Calculated properties

LC-ωPBE-D3(BJ)/SMD//B3LYP-D4 run on H3O⁺-assisted Si–O bond scission of SiH3-OH by aqueous HF, with 3 extra water molecules treated explicitly, 1 mol L⁻¹ preassembled etchant, via an associative pathway (remark: this method missed its lab check) finished: reactant-complex free energy at 25 °C, referenced to the free reactants = 25.4 kJ mol⁻¹, Gibbs free energy of the first transition state (Si-F bond formation and 3 H transfers) relative to the separated reactants at 25 °C = 45.9 kJ mol⁻¹, Gibbs free energy change for forming the intermediate adduct from the separated reactants at 25 °C = 9.3 kJ mol⁻¹, relative Gibbs energy of TS2 (Si-O cleavage and H transfer, 25 °C, separated reactants = 0) = 11.0 kJ mol⁻¹, ΔG of the product complex vs. separated reactants (25 °C) = 5.8 kJ mol⁻¹
r²SCAN+rVV10//rev-vdW-DF2 run on dissociation of adsorbed N(CH3)2 into CH3NCH2* and H* on Si-terminated TaSi2(10-12) (remark: the same calculation in rev-vdW-DF2 missed its lab check) finished: E_a from the adsorbed reactant = 1.64 eV
DFT (r2SCAN) run on asymmetric 27.8° grain boundary (2 -8 7)/(-10 4 1) (Σ13) in CsCl-type NiAl finished: largest interstitial site radius, center to nearest nucleus = 1.96 angstrom
r²SCAN+rVV10 run on a-SiCN:H with 39 at.% H (modeled as Si36N22C28H54), reaction Si-C + CH3OH → Si-OCH3 + H-C of one molecule with one Si-C bond, molecule in place ahead of cleavage of one typical 1.89 Å bond, between the attacked Si center with 3 N and 1 C ligands and a leaving C connected to 2 H and 2 Si at 107, 110 and 115 degrees to that bond (remark: the glass is a bond-switching model) finished: distance between the attacked Si and the leaving C = 1.89 angstrom, r(Si_attacked–O_molecule) = 5.51 angstrom, O–H distance (O from the molecule, H the transferred atom) = 0.98 angstrom, distance d(C–H) between the leaving and transferred atoms = 6.02 angstrom
a collision-limit estimate on CCSD(T)//PBE0-D3(BJ) run on gas-phase reaction SnH3(OH) → SnH3 + OH (remark: not checked against measurements) finished: log10 k_∞ (s⁻¹), upper bound, 200 °C = -24.7, log10 k_∞ (s⁻¹), upper bound, 300 °C = -17.4, log10 k_∞ (s⁻¹), upper bound, 400 °C = -12.3
LAK on r²SCAN geometries run on In-Ga-Zn oxide (amorphous, 1:3:2 metal atomic ratio), Zn atom (bonded to 4 O; 3.13 Å from the defect) at interstitial H (charge -1; as a hydroxyl; nearest metals Ga at 2.4 Å, Ga at 2.4 Å, In at 2.6 Å, In at 2.6 Å and Ga at 3.0 Å) (remark: such values missed their lab check; a learned potential made the glass; it may ionize in a larger cell; metals trap two of the electrons, and in HSE06 such forms are almost never as stable as charge +1) finished: C_Q(⁶⁷Zn) = -29.5 MHz
PBE0-D3(BJ) run on gaseous Ag(nacnac), nacnac: N,N'-dimethyl-2,4-pentanediiminato finished: molecular dipole moment = 0.94 D, highest occupied molecular orbital (HOMO) energy = -5.02 eV, calculated H-L gap = 3.65 eV, zero-point vibrational energy = 506.2 kJ mol⁻¹, S⦵(298 K) = 454 J/(mol K), harmonic wavenumber of the most intense infrared absorption = 1536 cm⁻¹
LAK on r²SCAN geometries run on In-Ga-Zn oxide (amorphous, 5:1:6 metal atomic ratio), O atom (bonded to 2 In, 1 Ga and 1 Zn; 2.56 Å from the defect) at an O vacancy holding one H (charge +1; as H on metal; the missing O was bonded to 1 In, 1 Ga and 2 Zn; nearest metals Ga at 1.8 Å, Zn at 2.0 Å, In at 2.1 Å, Zn at 2.7 Å and Zn at 3.0 Å) (remark: such values missed their lab check; a learned potential made the glass) finished: ¹⁷O C_Q = -1.82 MHz
r²SCAN+rVV10 run on clean w-ZnO(10-10), reaction ZnCl2(NH3)2* + 2 H* (on O) → Zn vacancy holding 2 H + ZnCl2(NH3)2(g) at a top Zn atom (originally bonded to 3 O), in-plane supercell area: 1.34 nm2 (remark: not checked against measurements; a state may be metastable) finished: etch product desorption energy = 3.72 eV
r²SCAN+rVV10 run on ferroelectric Pca2_1 Hf0.5Zr0.5O2(001) film sandwiched between W(110) electrodes under short-circuit conditions, 8 cation planes thick, ordered alloy, bcc W strained to fit the film, abrupt single-domain model, polarization counted from cubic fluorite, with Ti in place of all the outermost cations at its top interface, polarized away from the top interface, planes counted from the interface that the polarization points away from (remark: not checked against measurements) finished: polar cation–anion offset (out of plane, cation plane no. 2) = 0.28 angstrom, polar cation–anion offset (out of plane, cation plane no. 3) = 0.29 angstrom, polar cation–anion offset (out of plane, cation plane no. 4) = 0.30 angstrom, polar cation–anion offset (out of plane, cation plane no. 5) = 0.30 angstrom, polar cation–anion offset (out of plane, cation plane no. 6) = 0.31 angstrom, polar cation–anion offset (out of plane, cation plane no. 7) = 0.31 angstrom
r²SCAN-D4/SMD//B3LYP-D4 run on H3O⁺-mediated Si–O bond hydrolysis in Si(OSiH3)3–OH (SiO2 cluster model) in aqueous solution, 1 M etchant, 3 more waters treated explicitly, associative channel (remark: this method missed its lab check; the change with temperature is unreliable; probably too high, as the hydronium must stay beside the bond) finished: log10 of the pseudo-first-order Eyring rate constant per bond in s⁻¹ at 80 °C and 1 mol/L etchant = -0.5, log10 of the pseudo-first-order Eyring rate constant per bond in s⁻¹ at 160 °C and 1 mol/L etchant = 0.3
transition-state theory on ωB97M-V//r²SCAN+rVV10 run on amorphous Al2O3 with 7.2×10¹⁴ OH/cm², tetrakis(dimethylamido)hafnium adsorbed on a full inhibitor layer of acetic acid (bound by AcOH + OH* → C2H3O2* + H2O; 5.4 per nm²), less one molecule per cell,, 1.11 nm² periodic slab model (remark: not checked against measurements; one patch of a glass that a learned potential made; the reference layer relaxed to a lower form; the slab has a lower form; with estimated vibrations) finished: common logarithm of k_des in s⁻¹ for the molecularly adsorbed species leaving intact at 150 °C = 10.9
optB88-vdW on rev-vdW-DF2 geometries run on adsorbate-free monoclinic ZrO2(-111) surface, ordered monolayer of the phosphonic acid C4H11O3P (R-PO(OH)2 → RPO3H* + H*, R = butyl, H* on a surface anion), molecules packed at 2.25 per nm², 1 to a cell (remark: not checked against measurements; protons moved, so the layer isn't quite the equation's product) finished: average reaction energy per adsorbate (uncoated surface and gas as reference, negative = favourable) = -4.01 eV
HISS run on c-silicon, Tc in an interstitial position (Tc_i), overall spin moment 1 μB when the defect charge is 0, 2 μB when it is -1 (remark: such values missed their lab check) finished: Franck–Condon relaxation energy in charge state 0 after a vertical transition from charge state -1 = 0.02 eV, Huang–Rhys factor for lattice relaxation after the charge-state change -1 → 0, evaluated in charge state 0 = 0.65, effective harmonic phonon energy of the q = 0 potential energy curve in the 0/-1 configuration coordinate diagram = 29 meV, Franck–Condon relaxation energy in charge state -1 after a vertical transition from charge state 0 = 0.02 eV, Huang–Rhys factor for lattice relaxation after the charge-state change 0 → -1, evaluated in charge state -1 = 0.65, effective harmonic phonon energy of the q = -1 potential energy curve in the 0/-1 configuration coordinate diagram = 29 meV
DFT (r2SCAN) run on one F atom replacing one O atom in amorphous In-Ga-Zn oxide (In:Ga:Zn atomic ratio 1:4:1), site: O, original coordination: 3 Ga (1.83, 1.92, 2.15 Å), Fermi level: CBM, reference states: ½F2 and ½O2 (remark: a learned potential made the glass; not checked against measurements; one site in one model; in a larger cell the conduction band may take its electrons) finished: energy of formation for charge state -1 = 0.71 eV
LAK on r²SCAN geometries run on amorphous InGaZnO4 with a low mass density of 4.75 g cm⁻³, O atom (bonded to 1 In, 1 Ga and 1 Zn at 1.85 to 2.11 Å), pristine structure from quench run 1 (remark: such values missed their lab check; a learned potential made the glass) finished: ¹⁷O C_Q = 5.47 MHz
r²SCAN+rVV10 run on a free-standing (0001) film of 7 cation layers cut from wurtzite (P63mc) AlN, bare (remark: not checked against measurements; it may have no barrier to the lower form; only metastable) finished: average bond length of 4-fold coordinated N at the positive polar surface = 1.89 angstrom, mean net Bader charge of N coordinated to 4 metal atoms at the positive polar face = -2.55 e
r²SCAN+rVV10 run on cubic rocksalt (B1) GaN with zinc and hafnium substituting 4.17% and 4.17% of the cations, respectively, no applied stress, one SQS realization with cell contents Ga44Zn2Hf2N48 finished: effective coordination number around N = 5.9, mean bond length around N = 2.114 angstrom
r²SCAN+rVV10+SOC run on Se-substitutional Cr in freestanding ML 2H-WSe2 (remark: such values missed their lab check) finished: ε(+1/0) − E_v = -0.04 eV, E_c − ε(+1/0) = 1.45 eV, charge-state transition energy E(+1/0) on the absolute vacuum scale = -5.13 eV, ε(0/-1) − E_v = 0.93 eV, E_c − ε(0/-1) = 0.48 eV, charge-state transition energy E(0/-1) on the absolute vacuum scale = -4.16 eV
DFT (r2SCAN) run on diamond-cubic germanium [Fd-3m, #227], Li at a substitutional site (Li_Ge), charge state -1, 2 unpaired electrons (remark: rough, as its electronic state depends on the k-points) finished: Li displacement from the ideal lattice site = 0.04 angstrom
r²SCAN+rVV10 run on initially clean bixbyite In2O3(111) after adsorption of 10.1 HF/nm², in-plane supercell area: 1.78 nm2 (remark: a rebuilt layer, which a real surface needn't reach) finished: number of back bonds broken in the simulation cell = 13
DFT (r2SCAN) run on clean, flat bcc W(100) surface, single primitive cell in the surface plane, no lateral supercell (remark: the bare face reconstructs in a wider cell) finished: first interlayer spacing relaxation (negative if contracted) = -12.2 %
hybrid DFT (HSE06) run on amorphous HfO2 on amorphous InGa3Zn2O8, Hf atom (bonded to 5 O at 1.98 to 2.13 Å; 1.4 Å into the amorphous HfO2 from the interface) in a stack (remark: one small model of the interface) finished: q_IAO(Hf) in the ground state = 1.57 e
r²SCAN with a full core hole run on In-Ga-Zn oxide (amorphous, 1:1:4 metal atomic ratio), O atom (neighbours Ga at 1.84 Å (which has 4 O), Zn at 1.91 Å (4 O), Zn at 1.94 Å (4 O)), pristine structure from quench run 4, 1 eV line broadening, absolute energy scale set by the measured peak of ZnO (remark: such values missed their lab check; a learned potential made the glass) finished: E_onset (O K-edge, σ = 0.25 Mb) = 532.06 eV, O K-edge XAS intensity-weighted average energy (IWAE, 528–548 eV) = 538.60 eV, position of the 1st of 2 absorption peaks at the O K edge = 535.0 eV, energy position of oxygen K-edge XANES peak 2 of 2 = 537.0 eV